Calculated properties

When PtAlRhO6 in P-31c, #163 is calculated with DFT (r2SCAN), the Fermi-level density of states g(EF) in the presence of SOC is 0.24 per eV per atom and the E_coh (SOC) is 4.83 eV per atom.
We ran DFT (r2SCAN) on Mg3AuAl3Ge2 in P-62m, #189 and found that its Fermi-level density of states g(EF) in the presence of SOC is 0.20 per eV per atom.
When Sr2ScPt4Si3 in P-4m2, #115 is calculated with DFT (r2SCAN), the Fermi-level density of states g(EF) in the presence of SOC is 0.41 per eV per atom.
We ran DFT (r2SCAN) on LaPd2Bi in P63/mmc and found that its Fermi-level density of states g(EF) in the presence of SOC is 0.47 per eV per atom.
We ran DFT (r2SCAN) on Pt2Cu in Pnma and found that its Fermi-level density of states g(EF) in the presence of SOC is 0.82 per eV per atom and its E_coh (SOC) is 4.85 eV per atom.
When Li4Pt2PbGe in P-4m2, #115 is calculated with DFT (r2SCAN), the Fermi-level density of states g(EF) in the presence of SOC is 0.34 per eV per atom.
We ran r2SCAN+rVV10 on Sc4CI2Br3 in C2/m, #12 and found that its Fermi-level density of states g(EF) in the presence of SOC is 0.44 per eV per atom.
When Ni2SbSe2 in P63/mmc, #194 is calculated with r2SCAN+rVV10, the Fermi-level density of states g(EF) in the presence of SOC is 0.38 per eV per atom.
We ran DFT (r2SCAN) on SrLaAuSi3 in Fmmm, #69 and found that its Fermi-level density of states g(EF) in the presence of SOC is 0.43 per eV per atom.
When Au8GaSi2 in C2/m, #12 is calculated with DFT (r2SCAN), the Fermi-level density of states g(EF) in the presence of SOC is 0.24 per eV per atom.
When TaMn3 in R-3m is calculated with DFT (r2SCAN), the Fermi-level density of states g(EF) in the presence of SOC is 0.85 per eV per atom and the E_coh (SOC) is 4.23 eV per atom.
When LaHfIr2Zn in I-4m2, #119 is calculated with DFT (r2SCAN), the Fermi-level density of states g(EF) in the presence of SOC is 0.51 per eV per atom and the E_coh (SOC) is 5.57 eV per atom.